r2SCAN+rVV10 gives Si0.787N0.213:H glass (11 at.% H, mass density 2.304 g cm⁻³) (remark: a learned potential made the glass) a pressure (p) of -1.1 GPa.
r2SCAN+rVV10 predicts that C:H glass (26 at.% H, mass density 2.630 g cm⁻³) (remark: a learned potential made the glass; the glass is under strong stress) has a pressure (p) of 16.6 GPa.